Simulation summary

An O atom (bonded to 3 In and 1 Ga; 2.90 Å from the defect) at interstitial H (charge -1; as a hydroxyl; nearest metals Ga at 2.3 Å, Ga at 2.4 Å, In at 2.8 Å, In at 3.0 Å and In at 3.1 Å) in non-crystalline In-Ga oxide of metal composition In:Ga = 3:1 was studied in HSE06 on r2SCAN geometries (remark: such values missed their lab check; a learned potential made the glass; it may ionize in a larger cell; metals trap two of the electrons, and in HSE06 such forms are almost never as stable as charge +1), where its NQCC C_Q for ¹⁷O equals 2.43 MHz.
Within DFT (r2SCAN), Nb on W's site next to interstitial H in 2H-WSe2 (space group P63/mmc) (2H polytype, at the measured lattice, charge 0, C2v symmetry, local vibrational mode: the highest of 4) is found to have a vibrational frequency in the harmonic approximation of 1401 1/cm and a harmonic wavenumber with deuterium substituted for the hydrogen atom of the defect of 993 1/cm.